Calculated properties

At the HSE06 with spin-orbit coupling level, rhombohedral K3SbTe3Se (R3m) shows a conduction-band-edge spin splitting calculated with HSE06 of 2 meV, a HSE06 conduction-band-edge Rashba constant of 0.13 eV Å, a HSE06 single-axis weight of the spin polarisation at the bottom of the conduction band of 50 %, an overall single-axis fraction of the CBM spin texture (HSE06) of 50 %, a valley splitting Δv of the valence band edge at the HSE06 level of 0.000 meV and an Eg^dir − Eg (HSE06+SOC) of 0.00 eV.